* WBi6O12 [R-3, rhombohedral]: DFT-r2SCAN net moment 0.00 μB per atom